First-principles data

PBE run on Ni6GeSi (P4/mmm), uniaxial [001] strain of -2% finished: average volume per atom = 11.1 Å3/atom
revPBE+D3(BJ) run on Cd2HgSeTe2 (P3m1) (remark: doubtful: the gap is so narrow that the bands may be inverted) finished: hole effective mass (harmonic mean over directions) = 0.077 m_0
PBEsol run on antimony (Pm-3m), at 0.5 GPa finished: density of electronic states g(E) within roughly 0.2 eV on either side of the Fermi level = 0.465 states/eV per atom, Fermi-surface average of vF = 16.29 10⁵ m/s
GFN1-xTB (tight binding) run on ZrV5CN5 (P3m1), under biaxial strain of +1% in the (0001) plane (remark: doubtful: it relaxed to a cell whose proportions differ from the given one's by over 8%) finished: energy relative to the unstrained structure = 3.577 meV/atom, ⟨σ∥⟩ (tension positive) = 4.009 GPa
PET-OMat-S (machine-learned potential) run on LaHg5 (P6/mmm) (remark: doubtful: it relaxed to a cell whose proportions differ from the given one's by over 8%) finished: lowest Γ-point phonon frequency excluding acoustic modes (imaginary reported as negative) = -30.72 1/cm
GFN1-xTB (tight binding) run on W2S3Se (P3m1), under biaxial strain of +1.2% in the (0001) plane finished: energy relative to the unstrained structure = 3.489 meV/atom, ⟨σ∥⟩ (tension positive) = 2.639 GPa
GFN1-xTB (tight binding) run on NbWMo2Se8 (P3m1), under biaxial strain of -3% in the (0001) plane finished: average volume per atom = 18.1 Å3/atom
LDA run on hafnium dioxide (Pca2_1), under biaxial strain of -1.5% in the (001) plane finished: energy relative to the unstrained structure = 7.956 meV/atom, ⟨σ∥⟩ (tension positive) = -8.135 GPa
GW (G₀W₀@PBE) run on ε-FeSi (P213), -4.5% uniaxial strain along [111], other dimensions held (remark: doubtful: the gap is so narrow that the bands may be crossed or inverted) finished: computed energy gap = 0.07 eV; vs experimental value: unstrained FeSi (B20, P213): band gap 0.06 eV (approximate value)
PBE run on Hf3NbO8 (Amm2), under biaxial strain of +2.25% in the (001) plane, other dimensions fixed finished: energy relative to the unstrained structure = 19.66 meV/atom, ⟨σ∥⟩ (tension positive) = 11.91 GPa
MACE-MPA-0+D3(BJ) (machine-learned potential) run on In3GaSe2S2 (R3m) finished: E_form = -0.55 eV per atom
HSE06@PBE run on Tl2LaLuS4 (C2/m) finished: computed smallest direct gap = 2.439 eV
PET-OMat-S (machine-learned potential) run on FeMo2 (P-3m1), P-3m1 configuration, 67% heteroatomic pairs finished: E_form = 0.16 eV per atom
PBE run on CoCuAl (F-43m) finished: computed energy gap = 0.00 eV
CHGNet 0.3.0 (machine-learned potential) run on Si2CGe (Cm), under biaxial strain of -1% in the (010) plane (remark: doubtful: it relaxed to a cell whose proportions differ from the given one's by over 8%) finished: energy relative to the unstrained structure = 2.228 meV/atom, ⟨σ∥⟩ (tension positive) = -2.276 GPa
LDA run on Cs2PbSnI6 (Pmc2_1), under biaxial strain of +0.75% in the (001) plane finished: energy relative to the unstrained structure = 0.312 meV/atom, ⟨σ∥⟩ (tension positive) = 0.171 GPa
PET-MAD-S 1.6 (machine-learned potential) run on In2Ga3AlSb6 (P3m1) finished: G_Hill = 25.55 GPa, polycrystalline Young's modulus (Hill) = 64.75 GPa, elastic constant C11 = 83.42 GPa, elastic constant C12 = 30.79 GPa, elastic constant C13 = 22.46 GPa, elastic constant C33 = 98.69 GPa
MACE-MPA-0 (machine-learned potential) run on KScHf2O6 (Amm2) (remark: without LO-TO splitting) finished: ω_max(Γ) = 782 1/cm
PBE run on TiGeO4 (F-43m) finished: average volume per atom = 23.4 Å3/atom
LDA run on HfNbSn2S8 (Cm) finished: average volume per atom = 20.9 Å3/atom
r2SCAN run on Y2NBr3 (Ibam), at 1.5 GPa finished: average electron effective mass = 1.10 m_0
r2SCAN run on InAlPSb (Pmm2), under biaxial strain of -1.5% in the (010) plane finished: energy relative to the unstrained structure = 4.809 meV/atom, ⟨σ∥⟩ (tension positive) = -1.893 GPa
PBEsol run on InLiO (P4/mmm), at 5 GPa finished: average volume per atom = 12.5 Å3/atom
optB88-vdW run on Cd4ZnTe5 (Imm2), -3% biaxial strain in the (001) plane finished: average electron effective mass = 0.05 m_0